Calculated properties

Q: What does DFT (r2SCAN) give for Ni5Ir [#189]?
A: The ⟨q_Bader⟩(Ni) is 0.11 e and the ⟨q_Bader⟩(Ir) is -0.53 e.

Task: estimate the DFT (r2SCAN) result for Li3NdBi2 [P-3m1].
Answer: closest Li–Bi contact distance 2.81 angstrom, closest Li–Li contact distance 2.92 angstrom and closest Nd–Bi contact distance 3.31 angstrom

Task: estimate the DFT (r2SCAN) result for Ti4C2BiS [#187].
Answer: ħω_p 4.10 eV, rms band velocity at the Fermi level 4.58 ×10⁵ m/s, ρ0 × λ 15.6 ×10⁻¹⁶ Ω m², smallest intraband plasma frequency 2.35 eV, maximum Drude plasma frequency 4.74 eV and ρλ product along the best axis 11.8 ×10⁻¹⁶ Ω m²

Task: estimate the DFT (r2SCAN) result for V3W2Cr4 [P-3m1].
Answer: unscreened Drude plasma energy 5.86 eV, lowest bare plasma energy over all polarisations 5.37 eV, energy of the lowest plasmon mode 11.04 eV, total solar absorptance of an opaque surface 36 %, visible light transmission (VLT) through a 10 nm film 14 % and hyperbolic bandwidth 0.00 eV

Q: What does r2SCAN+rVV10 give for NaHgPS4 [#82]?
A: The effective mass of electrons is 0.51 m0.

Q: What does DFT (r2SCAN) give for Li2CaPbCl6 [#146]?
A: The computed Eg^dir is 4.57 eV and the computed E_gap with SO coupling is 3.90 eV.

Task: estimate the hybrid DFT (HSE06) result for KHfF5 [Immm].
Answer: computed Eg^dir 9.03 eV, computed E_gap with SO coupling 9.00 eV and computed smallest direct gap including spin–orbit coupling (SOC) 9.00 eV

Q: What does DFT (r2SCAN) give for barium hydroxychloride (Ba(OH)Cl) [#62]?
A: The EFG Vzz (Cl) is -1.38 ×10²¹ V/m², the η of the EFG at Cl is 0.43, the magnitude of CQ(Cl) is 2.73 MHz and the highest NQR transition frequency for Cl is 1.41 MHz.

Task: estimate the DFT (r2SCAN) result for BaSr5Au3 [#10].
Answer: ⟨q_Bader⟩(Ba) 1.04 e, ⟨q_Bader⟩(Sr) 1.13 e and ⟨q_Bader⟩(Au) -2.23 e

Q: What does r2SCAN+rVV10 give for BaCa3Pd [#107]?
A: The absorption cross section per particle volume (C_abs/V) for a small sphere immersed in water, 400 to 700 nm is 51 μm²/μm³ and the absorption cross section per particle volume (C_abs/V) for a small sphere immersed in water, 700 to 1350 nm is 7.5 μm²/μm³.

Task: estimate the DFT (r2SCAN) result for CsRb3Hg2Pb2 [Pm].
Answer: electron DOS effective mass 0.60 m0, CB effective density of states at 300 K 1.2e+19 cm^-3, spacing of the two lowest CBs 0.28 eV, hole mass 1.3 m0, valence band DOS mass 2.1 m0 and valence-band effective DOS at 300 K 7.8e+19 cm^-3

Task: estimate the DFT (r2SCAN) result for Zr2Ru5GaB2 [#127].
Answer: EFG Vzz (Zr) -5.60 ×10²¹ V/m², η of the EFG at Zr 0.93, magnitude of CQ(Zr) 23.9 MHz, highest NQR transition frequency for Zr 6.38 MHz, EFG Vzz (Ga) 3.45 ×10²¹ V/m² and η of the EFG at Ga 0.00

Q: What does r2SCAN+rVV10 give for SrPdBi [I41md]?
A: The V/N is 28 Å³ per atom.

Q: What does r2SCAN+rVV10 give for Cs2Sn2Sb2Te [#12]?
A: The absorption cross section per particle volume (C_abs/V) for a small sphere immersed in water, 400 to 700 nm is 13 μm²/μm³ and the absorption cross section per particle volume (C_abs/V) for a small sphere immersed in water, 700 to 1350 nm is 6.0 μm²/μm³.

Task: estimate the DFT (r2SCAN) result for isoferroplatinum (FePt3).
Answer: mean Bader atomic volume of iron 9.5 Å3 and mean Bader atomic volume of platinum 16.4 Å3

Q: What does DFT (r2SCAN) give for MgIr4Si6 [#121]?
A: The ρλ along the worst axis is 138 ×10⁻¹⁶ Ω m².